GGA-PBEsol gives Au₂CuZn (space group P4/mmm) (remark: without LO-TO splitting) a highest zone-center phonon of 177 cm⁻¹.
HSE predicts that RuIr₂Si₂ (space group P3̄m1) has a formation energy of -0.72 eV per atom.